Computed values

Formula, Space group, System, Method, IP [eV]
Ag1 Au1 S4 Y2, P-6m2, "(0001) slab, half a plane of Ag termination above S, from the bulk band edges", r2SCAN+rVV10, 5.26